formula  system  method  remark  min. E_seg, E(most stable segregation site) − E(most stable site in bulk Ru) [eV]
Ni at the Σ7 (21-30)[0001] symmetric tilt grain boundary in hcp Ru  boundary loaded with 1.64 solute atoms per nm²  PBEsol  the same calculation in r2SCAN missed its lab check  -0.59